DFT results

* lithium metagallate(0 1 0) surface [Pna2<sub>1</sub>], LiGaO<sub>2</sub>-terminated, with LiGaO<sub>2</sub> beneath: r2SCAN energy of filled surface states above the top of the valence band 0.45 eV, isotropic part of the surface stress tensor (positive for tension) -0.6 N/m
* CuC5N2H5I [P-1], (121) surface, ending in I over H and 2 H: r2SCAN+rVV10 energy of filled surface states above the top of the valence band 0.11 eV, isotropic part of the surface stress tensor (positive for tension) 0.0 N/m
* TiCsBr<sub>3</sub>(0 1 0) surface [C2/m], terminated by half a plane of Br, with CsTiBr beneath: r2SCAN+U+rVV10 energy of filled surface states above the top of the valence band 0.46 eV, isotropic part of the surface stress tensor (positive for tension) -0.1 N/m
* dicalcium aluminosilicate(1 0 -1) surface [P2<sub>1</sub>], O-terminated, with AlO beneath: r2SCAN energy of filled surface states above the top of the valence band 0.88 eV, isotropic part of the surface stress tensor (positive for tension) 0.3 N/m
* C<sub>8</sub>H<sub>12</sub>Li<sub>2</sub>N<sub>2</sub>O<sub>13</sub>(1 0 0) surface [P2<sub>1</sub>/m], terminated by 2 H, with H<sub>2</sub>O<sub>4</sub> beneath: r2SCAN+rVV10 energy of filled surface states above the top of the valence band 0.21 eV, isotropic part of the surface stress tensor (positive for tension) 0.5 N/m
* PbFe<sub>2</sub>As<sub>2</sub>O<sub>10</sub>H<sub>2</sub>(2 0 -1) surface [C2/m], terminated by half a plane of PbFe<sub>2</sub>, with 2 O beneath: r2SCAN+U energy of filled surface states above the top of the valence band 0.16 eV, isotropic part of the surface stress tensor (positive for tension) 0.3 N/m
* Al<sub>2</sub>GeSe(1 0 1) surface [I-42d], terminated by half a plane of Al, with Se beneath: r2SCAN energy of filled surface states above the top of the valence band 0.55 eV, onset of empty surface states below the bulk CB edge 0.53 eV, isotropic part of the surface stress tensor (positive for tension) 1.8 N/m
* TiAsO<sub>4</sub>F(1 0 1) surface [C2/c], terminated by 0.5 F (out of TiAsF), with O, O, TiAsF<sub>0.5</sub> (out of TiAsF) and O beneath: r2SCAN energy of filled surface states above the top of the valence band 1.22 eV, isotropic part of the surface stress tensor (positive for tension) 1.3 N/m
* SrGd2O4 [Pnma], (001) surface, ending in O over O and Sr: r2SCAN energy of filled surface states above the top of the valence band 0.25 eV, onset of empty surface states below the bulk CB edge 0.28 eV, isotropic part of the surface stress tensor (positive for tension) -0.3 N/m
* wollastonite-2M (monocalcium silicate), (0 0 1)-oriented surface, O-terminated, with Ca and SiO beneath: r2SCAN energy of filled surface states above the top of the valence band 0.47 eV, onset of empty surface states below the bulk CB edge 0.25 eV, isotropic part of the surface stress tensor (positive for tension) 0.5 N/m
* alpha-KHoW(0 0 1) surface, O-terminated, with O and O beneath: r2SCAN (remark: 4f levels left out) energy of filled surface states above the top of the valence band 0.44 eV, isotropic part of the surface stress tensor (positive for tension) 1.5 N/m
* Na<sub>4</sub>Ge<sub>2</sub>Se<sub>5</sub>(0 0 1) surface [P-1], terminated by half a plane of Na, with Se beneath: r2SCAN+rVV10 energy of filled surface states above the top of the valence band 0.16 eV, isotropic part of the surface stress tensor (positive for tension) -0.2 N/m
* monoclinic lanthanum orthovanadate(0 1 1) surface, O-terminated, with O and LaV beneath: r2SCAN energy of filled surface states above the top of the valence band 0.15 eV, isotropic part of the surface stress tensor (positive for tension) 1.3 N/m
* VNbO<sub>5</sub>(0 1 1) surface [Pnma], O-terminated, with half a plane of O and V beneath: r2SCAN energy of filled surface states above the top of the valence band 0.57 eV, isotropic part of the surface stress tensor (positive for tension) 0.8 N/m
* ferric niobate(0 1 0) surface [C2/m], terminated by half a plane of FeNbO<sub>4</sub>, with FeNbO<sub>4</sub> beneath: r2SCAN+U energy of filled surface states above the top of the valence band 0.11 eV, onset of empty surface states below the bulk CB edge 0.15 eV, isotropic part of the surface stress tensor (positive for tension) 1.9 N/m
* zirconium orthogermanate(1 0 1) surface [I4<sub>1</sub>/a], ZrO-terminated, with O beneath: r2SCAN energy of filled surface states above the top of the valence band 0.46 eV, isotropic part of the surface stress tensor (positive for tension) 1.0 N/m